Simulation summary

RPBE predicts that a Si₂Ge≡Ge• centre near the SiO$_2$/relaxed Si$_{0.5}$Ge$_{0.5}$(001) interface (1.4 Å into the Si0.5Ge0.5 from interface 1, total charge 0, reaction: Ge• + H2O → Ge-OH + H) (remark: one path at one site in one model; the released atom ends up bonded, not free; more than one step, with one saddle converged; not checked against measurements) has an energy at the top of the minimum-energy path relative to the unreacted neutral dangling bond and isolated H$_2$O of 2.18 eV.